Calculated properties

crystal	space group	theory	magnetic moment [Bohr magnetons per atom]
ScHfOs2	Fm-3m	DFT (r2SCAN)	0.00